Task: estimate the r²SCAN+D4 result for Bi2Ge3Te6 (No. 166).
Answer: density 6.97 g/cm³ and energy above competing phases 53 meV/atom
When it is measured, the density is 7.15 g/cm³ (hexagonal).

Q: What does HSE06 give for Ca2CrO4 (Pbam)?
A: The volume is 11.7 Å³ per atom.

Q: What does G₀W₀@r²SCAN (with r²SCAN's spin-orbit coupling added) give for the lutetium aluminum sulfide LuAlS3 (No. 164)?
A: The computed least direct gap by G0W0 with spin-orbit coupling is 2.84 eV and the computed excess of the least direct gap over the band gap by G0W0 with spin-orbit coupling is 0.00 eV.

Q: What does r²SCAN+U give for the nickel iridium oxide Ni13IrO14 (No. 148)?
A: The formation energy is -1.07 eV per atom.

Q: What does r²SCAN give for the gadolinium scandium oxide Gd5Sc3O12 (No. 148)?
A: The formation energy is -3.73 eV per atom.

Q: What does r²SCAN give for intermetallic Mg2TiRu2 (No. 139) (remark: the magnetic order is undecided)?
A: The largest atomic moment is 0.21 μB, the magnetisation is 0.06 T, the size of the spin polarisation at Fermi level is 33 % and the lead of parallel spins over the best other order is 2 meV per magnetic atom.

Q: What does r²SCAN give for HfSiAs (No. 129)?
A: The volume is 17.7 Å³ per atom.

Q: What does r²SCAN give for the (112) surface of LiTa3Os4 (P4/mmm)?
A: The surface energy is 3.07 J/m².